First-principles data

r2SCAN+rVV10 predicts that C8H20ClCrNO3 [C2] has a calculated minimum direct band gap of 3.35 eV.

r2SCAN+U gives CoTl2Na2F6 [C2/m] a hole effective mass mh* at 2° from the (001) normal of 3.4 m_0, a mh* (2° from a) of 3.8 m_0 and a hole effective mass along the b axis of 4.2 m_0.

DFT-r2SCAN gives Sn2Lu2Ca2O [I4/mmm] a Sn 5p PDOS per atom integrated over occupied states of 3.8, a centroid of the occupied Sn 5p PDOS (EF = 0) of -1.84 eV, an O 2p PDOS per atom integrated over occupied states of 5.0 and a centroid of the occupied O 2p PDOS (EF = 0) of -6.00 eV.

DFT-r2SCAN predicts that ZnPt8B2 [C2/m] has a hyperbolic spectral bandwidth Δ(ħω) of 0.00 eV and a ⟨ε2^inter⟩ (800–2500 nm) of 49.

DFT-r2SCAN predicts that Ir4NiLa2Ge3 [P-4m2] has a magnitude of the spin contribution to the nickel magnetic moment in the presence of SOC of 0.51 μ_B.

DFT-r2SCAN predicts that Pd3Na2Si [R-3m] has an unscreened Drude plasma frequency ħω_p of 4.80 eV, a smallest eigenvalue of the unscreened plasma frequency tensor of 4.09 eV, a first (lowest) plasmon energy of 8.09 eV, an absorptance averaged over the solar spectrum in the opaque limit of 45 %, a daylight transmittance of a 10 nm film of 31 % and a hyperbolic spectral bandwidth Δ(ħω) of 0.00 eV.

r2SCAN+rVV10 predicts that Ba4SrLa3Te8 [R-3m] has a reflectance dip wavelength of 720 nm and a reflectivity at the dip wavelength of 8 %.

DFT-r2SCAN predicts that YFe2Al2C [P4/mmm] has an EFG Vzz (Y) of 0.84 ×10²¹ V/m², an electric field gradient asymmetry η at the yttrium nucleus of 0.72, an EFG Vzz (Fe) of 1.94 ×10²¹ V/m², an electric field gradient asymmetry η at the iron nucleus of 0.75, an EFG Vzz (Al) of -0.89 ×10²¹ V/m² and an electric field gradient asymmetry η at the aluminum nucleus of 0.03.